Simulation summary

When Zn3Ni2Si in Fd-3m is calculated with r2SCAN, the shear modulus μ is 70.5 GPa, the modulus of elasticity is 183 GPa, the Poisson's ratio is 0.30, the density ρ is 7.64 g/cc, the bulk modulus under hydrostatic loading is 153 GPa and the A^U is 0.02.
When Zn2Pd2Ba in I4/mmm is calculated with r2SCAN, the shear modulus μ is 21.1 GPa, the modulus of elasticity is 57.5 GPa, the Poisson's ratio is 0.36, the density ρ is 7.54 g/cc, the bulk modulus under hydrostatic loading is 68.3 GPa and the A^U is 1.3.
When Ga3Pd2Ca2 in C2/m is calculated with r2SCAN, the shear modulus μ is 33.5 GPa, the modulus of elasticity is 86.6 GPa, the Poisson's ratio is 0.29, the density ρ is 5.96 g/cc, the bulk modulus under hydrostatic loading is 64.8 GPa and the A^U is 1.6.
We ran r2SCAN+rVV10 on CdSrGeS4 in Ama2 and found that its shear modulus μ is 22.4 GPa, its modulus of elasticity is 57.0 GPa, its Poisson's ratio is 0.27, its density ρ is 3.92 g/cc, its bulk modulus under hydrostatic loading is 40.4 GPa and its A^U is 0.35. When it is measured, the density is 3.908 g/cm³ (orthorhombic, X-ray density).
When Ga3Pt2Sc2Si in Cm is calculated with r2SCAN, the shear modulus μ is 69.5 GPa, the modulus of elasticity is 179 GPa, the Poisson's ratio is 0.28, the density ρ is 9.02 g/cc, the bulk modulus under hydrostatic loading is 137 GPa and the A^U is 0.50.
We ran r2SCAN on AlZrNi2 in Fm-3m and found that its shear modulus μ is 35.9 GPa, its modulus of elasticity is 100 GPa, its Poisson's ratio is 0.40, its density ρ is 6.95 g/cc, its bulk modulus under hydrostatic loading is 164 GPa and its A^U is 0.33.
We ran r2SCAN on RhCa2SrO6 in P21/c and found that its shear modulus μ is 51.8 GPa, its modulus of elasticity is 134 GPa, its Poisson's ratio is 0.29, its density ρ is 4.50 g/cc, its bulk modulus under hydrostatic loading is 105 GPa and its A^U is 0.27.
We ran r2SCAN on Pd4AgTe in P21/m and found that its shear modulus μ is 30.5 GPa, its modulus of elasticity is 83.4 GPa, its Poisson's ratio is 0.37, its density ρ is 10.7 g/cc, its bulk modulus under hydrostatic loading is 94.8 GPa and its A^U is 1.4.
We ran r2SCAN+rVV10 on Rb2CuAuS2 in C2/m and found that its shear modulus μ is 8.2 GPa, its modulus of elasticity is 21.7 GPa, its Poisson's ratio is 0.33, its density ρ is 4.48 g/cc, its bulk modulus under hydrostatic loading is 18.0 GPa and its A^U is 2.4.
When potassium chromium trifluoride in C2/m is calculated with r2SCAN+U, the shear modulus μ is 19.8 GPa, the modulus of elasticity is 53.1 GPa, the Poisson's ratio is 0.34, the density ρ is 3.38 g/cc, the bulk modulus under hydrostatic loading is 54.6 GPa and the A^U is 0.83.
We ran r2SCAN on Y2Ir3CuSi4 in P-4m2 and found that its shear modulus μ is 51.9 GPa, its modulus of elasticity is 141 GPa, its Poisson's ratio is 0.36, its density ρ is 9.36 g/cc, its bulk modulus under hydrostatic loading is 171 GPa and its A^U is 0.76.
We ran r2SCAN on Al2Ba3N4 in C2/c and found that its shear modulus μ is 39.5 GPa, its modulus of elasticity is 101 GPa, its Poisson's ratio is 0.29, its density ρ is 5.51 g/cc, its bulk modulus under hydrostatic loading is 78.1 GPa and its A^U is 0.81. Measurements on Al2Ba3N4 (orthorhombic, Pnna) find a density of 5.457 g/cm³ (single crystal, calculated from lattice parameters).